Simulation summary

r2SCAN run on V4WC4O (space group No. 166) finished: electronic density of states near the Fermi level (within about 0.2 eV) = 0.644 states/eV per atom, VRH shear modulus G = 141.4 GPa, E_VRH = 366.9 GPa, c11 = 521.1 GPa, c12 = 173.8 GPa, c13 = 210.4 GPa
rVV10 run on C6H11NSe5 (space group No. 1) (remark: doubtful) finished: electron band mass = 1.78 m_0
PET-OMat-S (machine-learned potential) run on Ga6PAs5 (space group No. 8), (010) biaxial strain, ε = -1% finished: E_strain = 1.891 meV/atom, mean in-plane stress σ∥ (positive = tensile) = -1.347 GPa
PBEsol run on Mn7PdN2 (space group P4/mmm) (remark: not the ground state; doubtful) finished: volume = 10.6 Å³/atom
PET-OMat-S (machine-learned potential) run on Sn4NO (space group No. 109) finished: wavenumber of the lowest-lying optical phonon at the Brillouin zone centre (negative if imaginary) = -71.57 1/cm
HSE06 run on Rb2NaNF6 (space group No. 225), same cell size and shape as Cs2NaNF6 (remark: doubtful) finished: directionally averaged hole effective mass (harmonic mean) = 6.683 m_0
HSEsol run on Co2Ag3Al3 (space group No. 123), under an applied pressure of 2.5 GPa finished: electronic density of states near the Fermi level (within about 0.2 eV) = 0.251 states/eV per atom, spin polarization around the Fermi energy = -12.81 %, highest spin moment of any atom = 1.527 μ_B
SevenNet-0 (machine-learned potential) run on Ni3Sb2 (space group No. 72), (001) biaxial strain, ε = +2% finished: volume = 16.4 Å³/atom
LDA run on Ca2OF2 (space group No. 164) finished: enthalpy of formation = -3.81 eV per atom
Stillinger-Weber (force field) run on Cd3Zn2Se4Te (space group No. 160) finished: VRH shear modulus G = 27.98 GPa, E_VRH = 72.33 GPa, c11 = 101.8 GPa, c12 = 41.21 GPa, c13 = 35.10 GPa, c33 = 97.13 GPa
r2SCAN run on Y6N5F (space group No. 12), (001) biaxial strain, ε = -1% finished: volume = 14.5 Å³/atom
PBEsol run on CdH12TeO9 (space group R3) finished: volume = 9.1 Å³/atom
PBEsol run on GaAlPAs (space group Pmm2) (remark: without LO-TO splitting) finished: top zone-centre optical mode = 422 1/cm
PET-OMat-S (machine-learned potential) run on ScGa2AlN4 (space group No. 6) finished: volume = 12.2 Å³/atom
MACE-MPA-0 (machine-learned potential) run on ScHf3C2S2 (space group No. 156) finished: volume = 15.0 Å³/atom
r²SCAN+rVV10 run on Ni5AgSe (space group P4/mmm) finished: enthalpy of formation = 0.14 eV per atom
r2SCAN run on Cr2ZrTi2CO4 (space group No. 44), same cell size and shape as Cr2ZrTi2CN4 (remark: doubtful) finished: electronic density of states near the Fermi level (within about 0.2 eV) = 0.451 states/eV per atom, spin polarization around the Fermi energy = -0.52 %, highest spin moment of any atom = 3.072 μ_B
PBEsol run on Lu2ZnNi2 (space group No. 71) finished: K0 = 108 GPa
PBEsol run on La6CuAuAl6Si4 (space group P-62m), +1.5% biaxial strain in the (0001) plane finished: volume = 22.0 Å³/atom
HSE06+D3 run on C4H6N2S2Ge (space group No. 59) finished: unit cell dimension a = 7.572 Å, lattice parameter b = 9.835 Å, unit-cell edge length c = 5.628 Å, mass per unit volume = 1.734 g/cm^3, mean nearest-neighbour distance = 1.230 Å
HSE06 run on lanthanum tantalate (space group No. 61) finished: theoretical minimum direct band gap = 3.979 eV
PET-OMat-S (machine-learned potential) run on Ta5Mn4Co (space group No. 123) finished: VRH shear modulus G = 93.01 GPa, E_VRH = 245.0 GPa, c11 = 386.3 GPa, c12 = 133.2 GPa, c13 = 153.5 GPa, c33 = 355.7 GPa
r2SCAN run on Pd4Cd3 (space group No. 148), same cell size and shape as Pd4In3 finished: mean nearest-neighbour distance = 2.779 Å, ⟨d⟩ from the Cd site to its 14 NNs = 3.003 Å
r2SCAN run on Sc2VAlO6 (space group No. 146) finished: magnetic moment = 0.20 μ_B/atom
r2SCAN run on Ni6In2Sn4BiSb (space group No. 1) finished: mass per unit volume = 9.095 g/cm^3, mean nearest-neighbour distance = 2.592 Å, unit cell dimension a = 6.434 Å, lattice parameter b = 6.685 Å, unit-cell edge length c = 6.690 Å, In-site bond distance averaged over the first neighbor shell = 2.881 Å
PET-OMat-S (machine-learned potential) run on Pt2Zn (space group P63/mmc) finished: K0 = 189 GPa
SevenNet-0 (machine-learned potential) run on MnFe2Pt2Pd5 (space group No. 99), (001) biaxial strain, ε = -2.4% finished: volume = 13.9 Å³/atom
r2SCAN run on MgSc2Rh (space group No. 123) (remark: doubtful) finished: average vF = 3.415 10⁵ m/s
r2SCAN run on TiVO4 (space group No. 109), uniaxial [100] strain of -1% (remark: doubtful: the reference from which the result counts may be unsound) finished: E_strain = -0.991 meV/atom
PBEsol+D3 run on NaCl (space group R3m), +1.5% biaxial strain in the (11-20) plane finished: electron band mass = 0.48 m_0
PET-OMat-S (machine-learned potential) run on Mn3ZnSeTe3 (space group P3m1) finished: VRH shear modulus G = 12.90 GPa, E_VRH = 34.84 GPa, c11 = 56.07 GPa, c12 = 29.87 GPa, c13 = 28.33 GPa, c33 = 65.41 GPa
evGW0@r²SCAN run on Sc2In2N3F3 (space group No. 5) finished: theoretical minimum direct band gap = 3.287 eV, median of the optical transition energies = 7.104 eV